Q: What does DFT (PBEsol) give for CsTlCl₃ [Fm3̄m] ((001) in-plane biaxial strain of -2%)?
A: The electron band mass is 0.23 mₑ.

Q: What does DFT (PBE) give for Ba2ZrTiO6 [Fm-3m] (at 2.5 GPa)?
A: The electron band mass is 0.63 mₑ.

Q: What does optB86b-vdW give for ZrSn3S4Se4 [P3m1] (+2.4% biaxial strain in the (0001) plane)?
A: The electron band mass is 0.51 mₑ.

Q: What does GLLB-SC give for CdHgZn₂S₄ [P3m1]?
A: The electron band mass is 0.16 mₑ.